Computed values

PET-MAD-S 1.6 (machine-learned potential) gives NaCsGeH<sub>6</sub> (F-43m, cubic) a lowest optical phonon at the zone centre (negative if imaginary) of 111.4 cm⁻¹. PBEsol predicts that Ge<sub>2</sub>HfZrO<sub>6</sub> (P4/mmm, tetragonal) has a volume of 14 Å³ per atom.